{"compound": "3C-SiC", "system": "Si-site Au, 3C polytype, charge 0, spin 3/2, about Td symmetry, nucleus: Si with 4 C at 1.85 to 1.89 Å, 3.12 Å from the atom with the most spin, mean of 12 alike", "method": "DFT-HSE06", "spin density integrated over the atom's Voronoi cell [electrons]": 0.017, "N_s↑ − N_s↓ in the atom's PAW sphere [electrons]": -0.001, "PAW-sphere p spin population of the atom [electrons]": -0.003, "atomic d spin population ρ_d (PAW sphere) [electrons]": 0.010}
{"compound": "hydroxylated monoclinic ZrO2(-111), with 4.5 bridging OH per nm²", "system": "reaction O-H* + (O)2Zr(NEtMe)2* → (O)3Zr(NEtMe)* + HNEtMe (later ligand exchange; following O-H* + Zr(NEtMe)4 → O-Zr(NEtMe)3* + HNEtMe and then O-H* + O-Zr(NEtMe)3* → (O)2Zr(NEtMe)2* + HNEtMe; the grafted Zr is bonded to four O of the surface), 1.33 nm² cell", "method": "rev-vdW-DF2//r²SCAN+rVV10", "remark": "r2SCAN+rVV10 missed its lab check on barriers; may be largely strain; the path ends above the lowest product, and the step's own rise may be far lower", "overall energy barrier including desorption (largest rise from any state to a subsequent one) [eV]": 1.59}
{"compound": "gaseous P(SiH3)2", "system": "name: bis(silyl)phosphorus", "method": "G0W0@ωB97X-D3(BJ)//ωB97X-D3(BJ)", "remark": "not checked against measurements", "binding energy of the occupied level numbered 13 from the HOMO, degenerate sets counted once [eV]": 20.4}
{"compound": "rhodium 3-mer on clean hexagonal La2O3(0001)", "system": "non-reacted adsorption configuration", "method": "rev-vdW-DF2", "remark": "the same calculation in r2SCAN+rVV10 missed its lab check", "heaped or upright form energy, taken relative to the flat-lying form [eV]": 0.82}
{"compound": "hydroxylated anatase TiO2(001), with 4.7 terminal OH per nm²", "system": "O atom (in C4H11O3Ti; bonded to C and Ti) of the adsorbed product of the step O-Ti(OEt)3* + H2O → O-Ti(OH)(OEt)2* + EtOH (earlier: Ti(OEt)4 monomer binds at O-H and loses OEt as EtOH), coverage 0.78 per nm²", "method": "r²SCAN+rVV10", "remark": "the real surface's full reconstruction is left out; the product may have lower forms", "bond distance R(O–C) [Å]": 1.41, "bond distance R(O–Ti) [Å]": 1.78, "perpendicular height above the outermost heavy atom of the adsorbate-free substrate [Å]": 2.4}
{"compound": "Si–H bond-breaking reaction of the model silicon cluster Si(SiH3)3-H with HF2⁻ in water", "system": "2 additional explicit H₂O, etchant at 1 mol L⁻¹, associative reaction path", "method": "r²SCAN-D4/SMD//B3LYP-D4", "remark": "this method missed its lab check", "ΔG(separated reactants → reactant complex) at 25 °C [kJ mol⁻¹]": 31.5, "Gibbs energy of activation Δ‡G for TS1 measured from the isolated reactants (formation of the Si-F bond, 25 °C) [kJ mol⁻¹]": 75.9, "ΔG(INT) vs. separated reactants (adduct, 25 °C) [kJ mol⁻¹]": 68.5, "ΔG_PC relative to isolated reactants (T = 25 °C) [kJ mol⁻¹]": -26.2}
{"compound": "splitting of chemisorbed HCl into chlorine and hydrogen adatoms on Rh(211) pre-covered by chlorine at 5.6 atoms/nm²", "system": "in-plane cell area 1.07 nm²", "method": "r²SCAN+rVV10//rev-vdW-DF2", "remark": "not checked against measurements; the slab's lower magnetic state isn't used", "Δ_rE for separately adsorbed species [eV]": -0.67}
{"compound": "cubic BAs", "space_group": "F-43m", "system": "Ni on B's site, charge +1", "method": "DFT-PBEsol", "remark": "rough, as its electronic state depends on the k-points; the force constants are rough; sensitive to a small gap between the defect's levels", "on-site IFC of Ni (softest axis) [eV/Å²]": 12.7, "on-site force constant of Ni along the intermediate principal axis [eV/Å²]": 12.8, "on-site spring constant k_max of nickel in the direction of greatest stiffness [eV/Å²]": 21.7}
{"compound": "beta-Si3N4", "space_group": "P6_3/m", "system": "defect pair of Si-site B and Si-site Ge, ground-state structure at each charge state q", "method": "DFT-r2SCAN", "remark": "not checked against measurements", "Ω_rel for q = -1 with E_F at the valence-band maximum [Å³]": -2.9, "relaxation volume for q = -1, E_F at the CBM [Å³]": -5.2, "linear strain dependence of the formation energy under in-plane biaxial tension on (001), defect charge -1, Fermi level pinned at the valence band edge [meV/%]": 77, "strain sensitivity of the defect formation energy under [100] uniaxial tensile stress, signed minimum over orientations (q = -1, Fermi level at VBM) [meV/%]": 17, "max. dE_f/dε over orientations (uniaxial stress ∥ [100], tensile ε > 0, q = -1, E_F = E_VBM) [meV/%]": 30}
{"compound": "amorphous mixed oxide of indium, gallium and zinc in the atomic proportions 2:3:1", "system": "Ga atom (neighbours O at 1.82, 1.83, 1.85 and 1.93 Å; nearest metal In at 3.03 Å; 2.91 Å from the defect) at interstitial H (charge +1; as a hydroxyl; nearest metals Ga at 2.4 Å, Ga at 2.5 Å, Ga at 2.9 Å, Ga at 2.9 Å and In at 3.4 Å)", "method": "DFT-r2SCAN", "remark": "not checked against measurements; a learned potential made the glass; without the cell's charged background, about 0.2 eV higher per unit of positive charge; with the core hole its sign may differ", "initial-state contribution to the Ga 1s binding energy shift from the average over Ga atoms in the defect-free film [eV]": 0.11, "initial-state Ga 1s core-level binding energy shift relative to the same atom in the defect-free structure [eV]": 0.19}
{"compound": "pristine Al(111) surface", "system": "reaction Cl* + SiH3* → SiH3Cl (ligand's removal by a reducing agent's fragment; following SiH3Cl → SiH3* + Cl*; the grafted Si is bonded to one Al of the surface), A = 1.10 nm² per surface cell", "method": "r²SCAN+rVV10", "remark": "not checked against measurements; its electronic state is in doubt", "ΔE_r to the adsorbed product state, prior to desorption [eV]": 0.41, "desorption energy of the gaseous product [eV]": 0.25}
{"compound": "the aqueous cleavage of the Si-N bond of Si(NH2)(OH)2-NH2 (a cluster model of silicon nitride) by HF with HCl", "system": "3 further explicit waters, etchant at 1 mol/L, its parts already together, associative path", "method": "r²SCAN-D4/SMD//B3LYP-D4", "remark": "this method missed its lab check", "Gibbs free energy of the third intermediate (adduct) relative to the separated reactants at 25 °C [kJ mol⁻¹]": -114.2, "G_rel of the 4th TS (Si–N bond-breaking step, 25 °C, separated reactants as reference) [kJ mol⁻¹]": -74.5, "ΔG_PC relative to isolated reactants (T = 25 °C) [kJ mol⁻¹]": -152.0}
{"compound": "wurtzite AlN", "system": "defect pair of Al-site Ca and Al-site Li, charge -2, spin 1/2, about Cs symmetry, nucleus: Al with 4 N at 1.88 to 1.91 Å, 3.21 Å from the atom with the most spin", "method": "DFT-HSE06", "remark": "the isotropic part lacks core polarization", "isotropic ²⁷Al HFCC [MHz]": 1.02, "²⁷Al dipolar hyperfine coupling b (A_∥ = a_iso + 2b) [MHz]": 0.63}
{"compound": "Cl/Si(100)-(2×1) with Cl-Si-Si-Cl dimers", "system": "etch step (*Si)2(*SiCl)SiCl + CF3(g) → (*Si)(*SiCl)SiCl(CF3) + *Si• (CF3• breaking the Si-Si back bond), simulation cell of 1.18 nm²", "method": "r²SCAN+rVV10", "difference in outward supercell dipole between the transition state and the starting surface (TS minus surface) [e Å]": 0.02, "Hirshfeld partial charge on the reacting carbon in the transition state [e]": 0.23, "outward dipole moment of the cell with the products adsorbed, relative to the unreacted surface [e Å]": -0.08}
{"compound": "the reaction WCl6* → WCl5* + Cl* on Si-terminated tetragonal WSi2(112) precovered with 6.4 Cl per nm²", "system": "1.24 nm² cell", "method": "rev-vdW-DF2", "remark": "this method missed its lab check on clean surfaces' barriers; the layer has a lower arrangement that the search missed; the barrier may be too high, as the path starts above the reactants' lowest state; the surface itself rearranges; the layer rearranges into a higher form than its reference, and a lower one may exist; may include a further rebuilding of the surface; any barrier to entering the layer is left out", "transition-state energy referenced to the vapour-phase reactant [eV]": -0.32}
{"compound": "ordered Mg0.5Zn0.5Se", "space_group": "P-4m2", "system": "Fe at an interstitial site, ordered alloy", "method": "r²SCAN+rVV10 with HSE06 band edges", "remark": "a lower state may be missing", "ZPL (e⁻ capture at q = +2) [eV]": 1.79, "structural relaxation energy after a defect of charge +2 captures an electron [eV]": 0.43, "PL FWHM (300 K, electron capture, initial charge +2) [eV]": 0.36}
{"compound": "elementary step SiFCH3* → SiCH3* + F* on the Si-terminated ZrSi2(021) surface, axes c < a < b", "method": "rev-vdW-DF2", "remark": "not checked against measurements", "Δ_rE for separately adsorbed species [eV]": -0.32}
{"compound": "zinc blende BN", "system": "Fe interstitial migration, path: the lowest for long-range travel, charge 0", "method": "DFT-r2SCAN", "remark": "a rival form or path lies close; not checked against measurements", "diffusion barrier at -1.5% volume change under isotropic (hydrostatic) strain [eV]": 1.258, "diffusion barrier at +1.5% volume change under isotropic (hydrostatic) strain [eV]": 1.180, "migration energy at -2% biaxial strain in the (001) plane for the most favorable orientation [eV]": 1.139, "migration energy at +2% biaxial strain in the (001) plane for the most favorable orientation [eV]": 1.013, "migration energy at -1% strain under uniaxial stress along [110], most favorable orientation [eV]": 1.165, "migration energy at +1% strain under uniaxial stress along [110], most favorable orientation [eV]": 1.072}
{"compound": "hydroxylated bixbyite In2O3(111), with 3.4 bridging OH per nm²", "system": "reaction O-H* + O-InCl2* → (O)2InCl* + HCl (later ligand exchange; following O-H* + InCl3 → O-InCl2* + HCl; the grafted In is bonded to one O and one OH of the surface), 1.78 nm² cell", "method": "RPBE//r²SCAN+rVV10", "remark": "r2SCAN+rVV10 missed its lab check on barriers", "energy barrier [eV]": 2.32, "reverse activation energy, taken as the largest rise from a minimum to a saddle point [eV]": 0.16, "overall energy barrier including desorption (largest rise from any state to a later one) [eV]": 2.32}
{"compound": "bare cubic TaN(100), distorted", "system": "C atom (bonded to 2 H, C and Ga; one of 2 alike) of intact adsorbed GaEt3, coverage 0.65 per nm²", "method": "r²SCAN ΔSCF on r²SCAN+rVV10 geometries", "remark": "its lab check passed, but had no case like this; the thin slab distorts; the surface is metastable, as it has a lower form; the slab is probably too thin, so it may be 0.4 eV off; the hole is probably overscreened in this small cell", "binding energy of the C 1s photoemission line (zero at the Fermi level, calibrated using one measured line) [eV]": 284.75}
{"compound": "NbC", "space_group": "Fm-3m", "system": "In migration by the vacancy mechanism, on Nb's site, paired with a vacancy of Nb", "method": "DFT-r2SCAN", "indium Bader net charge in the minimum-energy state [e]": 1.50, "local magnetic moment on In in the most stable configuration [Bohr magnetons]": 0, "ground-state relaxation volume [Å³]": 1.1, "shortest In-C distance in the lowest-energy state [Å]": 2.31}
{"compound": "IrCp(CO)2 adsorbed on Ir(211) precovered with 7.7 CO per nm²", "system": "in-plane cell area 1.82 nm²", "method": "RPBE//rev-vdW-DF2", "remark": "the same calculation in rev-vdW-DF2 missed its lab check on clean surfaces; an adsorbate's ring lies on the surface, and has nearly left its metal; an adsorbed state may be short-lived; a pose with a barely broken bond is lower; it may split as it lands", "adsorption energy penalty vs. the clean surface (positive = weaker binding) [eV]": 3.35}
{"compound": "SiF3-NHSiF3 + H3PO4 reaction in water (Si–N bond breaking, silicon nitride cluster model)", "system": "3 additional explicit H₂O, etchant at 1 mol L⁻¹, associative reaction path", "method": "r²SCAN-D4/SMD//B3LYP-D4", "remark": "this method missed its lab check", "ΔG(separated reactants → reactant complex) at 25 °C [kJ mol⁻¹]": 18.5, "ΔG_TS1 vs. isolated reactants (Si–O bond making plus 2 H transfers, T = 25 °C) [kJ mol⁻¹]": 20.5, "relative Gibbs energy of intermediate 1 (adduct, 25 °C, separated reactants = 0) [kJ mol⁻¹]": -23.1, "ΔG_TS2 relative to the free reactants (Si-O bond forming, T = 25 °C) [kJ mol⁻¹]": 14.3, "relative Gibbs energy of the adduct INT2 (25 °C, separated reactants as zero) [kJ mol⁻¹]": 5.3, "free energy of the third activated complex (H transfer) relative to the sum of the individual reactant free energies at 25 °C [kJ mol⁻¹]": 14.8}
{"compound": "low-density a-SiO2", "system": "reaction Si-O + H2 → Si-H + H-O of one molecule with one Si-O bond, attack on Si bonded to 4 O, cleaving one typical 1.61 Å bond to O that bridges 2 Si at 146°", "method": "transition-state theory on r²SCAN+rVV10", "remark": "not checked against measurements; the glass is a bond-switching model; may be several orders of magnitude too high; the attacked bond doesn't fully break; no tunnelling or back reaction", "log10(k/s⁻¹) at 25 °C, with the molecule already next to the bond": -33.4, "log10 of the rate in s⁻¹, normalized per bond, at the equilibrium gas loading for 1 bar and 25 °C": -37.4}
{"compound": "ordered Hf0.5Zr0.5O2", "space_group": "Pc", "system": "defect pair of Hf-site Sc and Zr-site Y, polar orthorhombic phase, Hf and Zr in alternate (001) planes, charge -1, spin 1/2, about C1 symmetry, nucleus: Hf with 7 O at 2.04 to 2.22 Å, 2.17 Å from the atom with the most spin", "method": "PBEsol on HSE06 geometries", "remark": "this charge is never the stable one", "spin density integrated over the atom's Voronoi cell [electrons]": -0.011}
{"compound": "amorphous InGaZn4O7 capped with amorphous Al2O3", "system": "O vacancy (charge 0; 0.1 Å into the amorphous Al2O3 from the interface; nearest its centre are Zn at 1.2 Å, Al at 1.9 Å and Al at 2.3 Å) in a stack", "method": "PBEsol on HSE06 geometries", "remark": "atoms' shifts narrowly missed their lab check; one small model of the interface; includes a wider rearrangement of the stack", "defect-induced initial-state O 1s core-level shift for one atom 2.6 Å from the defect center [eV]": 0.23, "defect-induced initial-state O 1s core-level shift for one atom 2.7 Å from the defect center [eV]": 0.73, "initial-state O 1s BE shift due to the defect for the atom with the lower of 2 distinct values 2.8 Å from its center [eV]": -0.22, "initial-state ΔBE(O 1s) due to the defect (single atom, higher ΔBE of 2 site types 2.8 Å from defect center) [eV]": 0.03, "defect-induced initial-state Al 2p core-level shift for one atom 3.1 Å from the defect center [eV]": -0.42, "defect-induced initial-state O 1s core-level shift for one atom 3.1 Å from the defect center [eV]": 0.05}
{"compound": "Pd", "space_group": "Fm-3m", "system": "P migration by the interstitial mechanism", "method": "r²SCAN + harmonic transition-state theory", "remark": "not checked against measurements; run without spin, though r2SCAN would give the crystal moments", "log10 diffusivity (m²/s, T = 100 °C)": -24.2, "log10 diffusivity (m²/s, T = 400 °C)": -15.9, "log10 diffusivity (m²/s, T = 800 °C)": -12.1, "effective activation energy of diffusivity, −k_B d(ln D)/d(1/T), at 400 °C [eV]": 1.38, "log₁₀ of the diffusivity prefactor in m²/s at 400 °C": -5.6}
{"compound": "a-Ga2O3", "system": "O atom (neighbours Ga at 1.88 Å (which has 4 O), Ga at 1.90 Å (4 O), Ga at 1.94 Å (4 O); 2.56 Å from the defect) at an O vacancy (charge 0; the missing O was bonded to 3 Ga; nearest metals Ga at 1.4 Å, Ga at 1.8 Å, Ga at 2.2 Å, Ga at 2.8 Å and Ga at 3.0 Å), broadening width 1 eV, energies corrected to reproduce the experimental peak in ZnO", "method": "LAK with a full core hole on r²SCAN geometries", "remark": "not checked against measurements; a learned potential made the glass", "absolute height of the 1st of 4 peaks in the oxygen K-edge absorption spectrum [Mb]": 1.32, "X-ray absorption cross-section σ at the 2nd of 4 O K-edge peaks [Mb]": 0.74, "O K-edge absorption cross section at the 3rd of 4 peaks [Mb]": 0.75, "σ_abs at the 4th of 4 O K-edge maxima [Mb]": 0.50}
{"compound": "dimethylamine on a pristine GaSb(110) surface", "system": "molecular adsorbate, areal density 0.63 nm⁻²", "method": "rev-vdW-DF2//r²SCAN+rVV10", "remark": "the same calculation in r2SCAN+rVV10 missed its lab check", "E_ad (negative values indicate attraction to the surface) [eV]": -1.18}
{"compound": "hydroxylated (-111) facet of m-HfO2 bearing 2.3 terminal and 2.3 bridging OH groups plus 2.3 adsorbed H2O per nm²", "system": "surface Hf atom (bonded to 7 O; 2.0 Å below the adsorbate-free surface's top heavy atom) beside intact adsorbed Hf(NMe2)4, surface coverage 0.76 nm⁻²", "method": "r²SCAN ΔSCF on r²SCAN+rVV10 geometries", "remark": "its lab check passed, but had no case like this; its calibration, in a metal, may not carry over; at best metastable, as a reacted form is lower; a bond of the surface opens; less sure for a transition metal in a compound", "Hf 4f7/2 binding energy (referenced to the vacuum level of the adsorbate-free surface, calibrated to one measured line) [eV]": 21.08}
{"compound": "reaction Ru(CH3)Cp(CO)2* → Ru(CH2)Cp(CO)2* + H* on Ru(0001) precovered with 7.5 CO per nm²", "system": "in-plane cell area 1.59 nm²", "method": "rev-vdW-DF2", "d_TS(C-H), breaking bond [Å]": 1.45, "imaginary frequency of the transition state (magnitude, rigid slab) [cm-1]": 544, "Bader charge on the adsorbate in the transition state (net) [e]": -0.49, "ZPE correction to E_a,fwd [eV]": -0.14}
{"compound": "the aqueous cleavage of the Ge-N bond of GeF3-NH2 (a cluster model of the oxidised surface of a nitride of Ge) by HF2⁻", "system": "3 further explicit waters, etchant at 1 mol/L, associative path", "method": "ωB97M-V/C-PCM//B3LYP-D4", "remark": "this method missed its lab check; the change with temperature is unreliable; another path, with a much lower barrier, may be taken instead", "log10 of the pseudo-first-order Eyring rate constant per bond in s⁻¹ at 80 °C and 1 mol/L etchant": 3.8}